Simulation summary

We ran revPBE on orthorhombic Al3InSb2As2 in Cmm2, orthorhombic and found that its directional harmonic mean hole mass ⟨1/mh*⟩⁻¹ is 0.146 m0.
When monoclinic InGaSc4N6 in Cm, monoclinic is calculated with DFT (PBEsol), the directional harmonic mean hole mass ⟨1/mh*⟩⁻¹ is 0.397 m0.
We ran r2SCAN+rVV10 on orthorhombic Hf3Ge3N4O6 in Amm2, orthorhombic (remark: doubtful) and found that its directional harmonic mean hole mass ⟨1/mh*⟩⁻¹ is 0.933 m0.
We ran DFT (LDA) on SrPbO3 in Cmcm and found that its directional harmonic mean hole mass ⟨1/mh*⟩⁻¹ is 1.833 m0.
We ran DFT (PBEsol) on AlIn5P3As3 in Cm and found that its directional harmonic mean hole mass ⟨1/mh*⟩⁻¹ is 0.067 m0.
We ran DFT (PBE) on rhombohedral AgNbO3 in R-3, rhombohedral and found that its directional harmonic mean hole mass ⟨1/mh*⟩⁻¹ is 2.269 m0.
We ran WC on orthorhombic YScIn2N4 in Pmm2, orthorhombic (remark: doubtful) and found that its directional harmonic mean hole mass ⟨1/mh*⟩⁻¹ is 0.701 m0.
We ran PW91 on rhombohedral NaBiSeTe in R3m, rhombohedral (remark: doubtful) and found that its directional harmonic mean hole mass ⟨1/mh*⟩⁻¹ is 0.755 m0.